DFT-r2SCAN run on LaAu3Ga7 (R-3c) finished: unscreened plasma energy of the conduction electrons = 3.43 eV, lowest of the three principal unscreened plasma energies = 2.14 eV, lowest plasmon frequency = 14.10 eV, negative of the ratio of the real to the imaginary part of the permittivity at 633 nm = 0.21, solar absorptance at zero transmittance = 34 %, T_lum (film thickness 10 nm) = 14 %
DFT-r2SCAN run on HfNbZn2 (P4/mmm, tetragonal) finished: V/N = 16.8 Å³ per atom
DFT-r2SCAN run on Sr3Ge4 (Immm) finished: Sr-4d N(EF) per eV per Sr atom = 0.36, Ge-4s N(EF) per eV per Ge atom = 0.062, Ge-4p N(EF) per eV per Ge atom = 0.33
DFT-r2SCAN run on PrGeSi (Imma, orthorhombic) finished: reflectivity for light of wavelength 450 nm = 53 %, reflectivity for light of wavelength 550 nm = 58 %, reflectivity for light of wavelength 633 nm = 62 %, reflectivity for light of wavelength 650 nm = 63 %
DFT-r2SCAN run on La8Rh5Au (I-4) finished: (ρλ)_max (worst transport axis) = 95.2 ×10⁻¹⁶ Ω m²
DFT-r2SCAN run on Co13Rh3 (P-6m2) finished: net spin moment = 1.71 Bohr magnetons per atom
r2SCAN+rVV10 run on Y3Se4 (C2/m) finished: 400–700 nm absorption cross section per volume of a sphere in water in the small-particle limit = 2.6 μm²/μm³, 700–1350 nm absorption cross section per volume of a sphere in water in the small-particle limit = 20 μm²/μm³
r2SCAN shifted to the HSE06 gap run on AcHgIO6 (P312) finished: direct absorption edge (α = 1 μm⁻¹) = 4.07 eV, calculated offset of the absorption onset above the band gap = 0.94 eV, direct absorption edge (α = 10 μm⁻¹) = 5.01 eV, direct optical absorption coefficient α at λ = 589 nm = 0.00 per μm, maximum theoretical PV efficiency for a 0.5-micrometer-thick absorber (direct absorption only) = 0.6 %